DFT results

When an O atom (bonded to 3 Ga; 3.82 Å from the defect) at interstitial H (charge -1; as H on metal; nearest metals Ga at 1.5 Å, Ga at 1.8 Å, Ga at 3.0 Å, Ga at 3.1 Å and Ga at 3.2 Å) in a-Ga-Zn-O (cation ratio Ga:Zn = 5:1) is calculated with r²SCAN (remark: not checked against measurements; a learned potential made the glass; usually not the lowest form at this charge; without the cell's charged background, about 0.2 eV higher per unit of positive charge; with the core hole its sign may differ), the O 1s binding energy shift without final-state effects, relative to the O average in the defect-free film is -0.16 eV and the initial-state O 1s core-level shift (CLS) from the same atom's binding energy in the pristine structure is -0.25 eV.
When one CH4 molecule in glassy SiO2 of low density (at one cell's lowest site, centred 3.5 Å from the nearest atom of the undisturbed glass, closest contact H to O 2.76 Å) is calculated with r2SCAN on r2SCAN+rVV10 geometries (remark: not checked against measurements; the glass is a bond-switching model), the insertion energy (from the gas phase, negative when bound) is -0.10 eV.